Calculated properties

AgCuAlInTe4 in I-4 | HSE | calculated band gap: 1.01 eV
monoclinic BaCuSn(110) surface in C2/m, monoclinic, 8.3 Å thick film | r²SCAN (remark: doubtful: this method may have relaxed the cell to another structure than the given one) | density of states within about 0.2 eV of the Fermi level: 0.186 states/eV per atom
tetragonal Sc2TiRh3 in P4/mmm, tetragonal | r²SCAN | density of states within about 0.2 eV of the Fermi level: 0.673 states/eV per atom
orthorhombic Au2CuSn3(010) surface in Cmcm, orthorhombic, 11.2 Å thick film | r²SCAN | surface energy: 0.67 J/m2
SrTlO2Br in P21/m, (010) surface, 8.7 Å film | optPBE-vdW | calculated smallest direct gap: 2.126 eV
orthorhombic SrCaMg4As2P2 in Cmmm, orthorhombic | GGA-PBEsol | formation energy: -0.79 eV/atom
monoclinic AgInS2O8 in C2/m, monoclinic | HSE | electron effective mass: 0.50 m_e
YB6 in Pm-3m, Re substituting for Y, 1 in 8 | r²SCAN (remark: doubtful: a label or description may not fit the structure that was computed) | lattice constant a: 4.096 Å | mean distance from the doped site to its 24 nearest neighbours: 3.044 Å
hexagonal HfCo2Ga in P63/mmc, hexagonal | GGA-PBEsol | bulk modulus: 183 GPa
IrPtCo6Ni2 in Pm | r²SCAN | Poisson's ratio (Hill average): 0.294 | longitudinal speed of sound in a polycrystal: 5.583 km/s | transverse speed of sound in a polycrystal: 3.016 km/s | elastic Debye temperature: 439.8 K
trigonal VSiC2 in P3m1, trigonal, neutral vacancy on the carbon sublattice (v_{C}) (site 4 of 6), 48-atom cell, chemical potentials of the pure elements | r²SCAN+D3(BJ) (remark: doubtful: it includes the strain energy of another functional's geometry) | formation energy: 2.67 eV
trigonal Sc2InAl3N6 in P-3m1, trigonal, neutral nitrogen self-interstitial (N_{i}), supercell of 48 atoms | r²SCAN | net spin moment of the cell: 1 μB | largest spin moment on one atom: 0.184 μB